The (10-10) facet of hexagonal ZrO (7.6 Å thick film) was studied in HSE06 (remark: doubtful: it includes the strain energy of another functional's geometry), where its γ_surf equals 2.48 J m-2. The (11-20) facet of La3P2S (No. 164) (4.2 Å thick film) was studied in TM (remark: doubtful: it includes the strain energy of another functional's geometry), where its γ_surf equals 1.17 J m-2.